When monoclinic PtNi₄Zn₅ [C2/m] (+3% uniaxial strain along [100]) is calculated with DFT (PBE) (remark: doubtful), the N(E_F) is 0.310 states/eV per atom.
When rhombohedral BiSbTe₃ [R3m] (-2.25% biaxial strain in the (0001) plane) is calculated with PBE+D3(BJ), the average volume per atom is 31.9 Å³/atom.